Simulation summary

| Compound | Symmetry | System | observed | Theory | Remark | Result |
|---|---|---|---|---|---|---|
| ordered Mg0.25Cd0.75Te | P-43m | mobile electrons | - | HSE06 + spin-orbit coupling | - | Seebeck coefficient at 300 K (doping 1e+18 per cm³) -232 μV/K; Seebeck coefficient at 300 K (doping 1e+19 per cm³) -81 μV/K; Seebeck coefficient at 300 K (doping 1e+20 per cm³) -22 μV/K |
| ordered Sr0.8Ca0.2Te | I4/mmm | at 300 K | - | r²SCAN+rVV10 | - | frequency below which heat is carried (50%) 55 cm-1; frequency below which heat is carried (90%) 94 cm-1 |
| calcium silver antimonide (CaAgSb) | P63mc | at 300 K | - | r²SCAN+rVV10 | - | median free path (heat carriers) 19 nm; median speed (heat carriers) 2.0 km/s; median lifetime (heat carriers) 9.2 ps |
| CuScHfSe4 | Imma | holes | - | r²SCAN + spin-orbit coupling | The undoped crystal's own electrons and holes change the coefficient by 10 μV/K or more up to 10¹⁹ per cm³ at 300 K, up to 10²⁰ at 600 K and up to 10²⁰ at 900 K, and the second set's often at heavier doping and lower temperature too. Those values, of which some even have their sign reversed, hang on the gap, and on giving electrons and holes the same relaxation time. r2SCAN usually makes a gap too narrow. HSE06 gives these bands a gap of 0.47 eV | Seebeck coefficient at 300 K (doping 1e+18 per cm³) -3 μV/K; Seebeck coefficient at 300 K (doping 1e+19 per cm³) 109 μV/K; Seebeck coefficient at 300 K (doping 1e+20 per cm³) 100 μV/K; Seebeck coefficient at 300 K (doping 1e+21 per cm³) 42 μV/K |
| CoTeO3 | Pnma | at 600 K | - | r²SCAN+U | - | cubic forces at classical thermal displacements percent of harmonic 21; four phonon percent of heat carrying phonons scattering 13; tunnelling percent of conductivity 29 |
| Ba2CaTeO6 | Fm-3m | holes | - | HSE06 + spin-orbit coupling | - | Seebeck coefficient at 300 K (doping 1e+18 per cm³) 751 μV/K; Seebeck coefficient at 300 K (doping 1e+19 per cm³) 553 μV/K; Seebeck coefficient at 300 K (doping 1e+20 per cm³) 356 μV/K; Seebeck coefficient at 300 K (doping 1e+21 per cm³) 169 μV/K |
| calcium hafnium zirconium oxide (Ca2HfZrO6) | P21/c | - | - | r2SCAN | - | vibrational free energy (50 K) 60 meV/atom; vibrational free energy (100 K) 59 meV/atom; vibrational free energy (200 K) 49 meV/atom; vibrational free energy (298 K) 32 meV/atom; vibrational free energy (600 K) -60 meV/atom; vibrational free energy (1000 K) -237 meV/atom |
| NbVO5 | Pnma | electrons | - | HSE06 + spin-orbit coupling | - | Seebeck coefficient at 300 K (doping 1e+18 per cm³) -498 μV/K; Seebeck coefficient at 300 K (doping 1e+19 per cm³) -304 μV/K; Seebeck coefficient at 300 K (doping 1e+20 per cm³) -133 μV/K; Seebeck coefficient at 300 K (doping 1e+21 per cm³) -44 μV/K |
| Ag2MgSiTe4 | I-42m | electrons | - | HSE06 + spin-orbit coupling | - | highest power factor over relaxation time (300 K) 5.2 ×10¹⁰ W/(m K² s); highest power factor over relaxation time (600 K) 16 ×10¹⁰ W/(m K² s); highest power factor over relaxation time (900 K) 29 ×10¹⁰ W/(m K² s) |
| yttrium scandium sulfide (YSc3S6) | P21/m | - | - | r2SCAN | - | highest phonon frequency 408 cm-1; highest longitudinal phonon frequency at gamma 408 cm-1; mean phonon frequency 220 cm-1; Debye temperature of the mean phonon frequency 422 K; widest phonon gap 0 cm-1; zero point energy 40.9 meV/atom |
| MgSc2SnO6 | R3 | - | - | HSE06 | - | electronic permittivity 3.76; refractive index 1.94; birefringence 0.048; reflectance below the gap 0.102; electronic polarisability 13.1 Å³ per formula unit |
| SrS | Pm-3m | electrons | - | HSE06 + spin-orbit coupling | - | Seebeck coefficient at 900 K (doping 1e+18 per cm³) -656 μV/K; Seebeck coefficient at 900 K (doping 1e+19 per cm³) -459 μV/K; Seebeck coefficient at 900 K (doping 1e+20 per cm³) -269 μV/K; Seebeck coefficient at 900 K (doping 1e+21 per cm³) -112 μV/K |
| monazite-type BiAsO4 | - | p-type transport | - | r²SCAN + spin-orbit coupling | - | Seebeck coefficient at 900 K (doping 1e+18 per cm³) 803 μV/K; Seebeck coefficient at 900 K (doping 1e+19 per cm³) 604 μV/K; Seebeck coefficient at 900 K (doping 1e+20 per cm³) 406 μV/K; Seebeck coefficient at 900 K (doping 1e+21 per cm³) 209 μV/K |
| gadolinium oxide (Gd2O3) | R-3c | at 300 K | Gd2O3 (Ia-3): thermal conductivity 0.1 W/(cm K) | r2SCAN | - | lattice thermal conductivity 9.7 W/(m K); isotopically pure lattice thermal conductivity 9.8 W/(m K); lattice thermal conductivity in 100 nm grains 5.3 W/(m K); lattice thermal diffusivity 4.3 mm²/s; isochoric heat capacity 2.28 MJ/(m³ K); heat capacity weighted anharmonic linewidth percent of frequency 2.1 |
| aluminum selenide (Al2Se3) | P3m1 | at 300 K | - | r²SCAN+rVV10 | - | frequency below which heat is carried (50%) 71 cm-1; frequency below which heat is carried (90%) 120 cm-1 |
| AgSe3I | Pmna | - | - | r²SCAN+rVV10 | - | rms displacement at 298 K (Ag, a) 0.167 Å; rms displacement at 298 K (Ag, b) 0.209 Å; rms displacement at 298 K (Ag, c) 0.190 Å; rms displacement at 298 K (Se, a) 0.137 Å; rms displacement at 298 K (Se, b) 0.168 Å; rms displacement at 298 K (Se, c) 0.141 Å |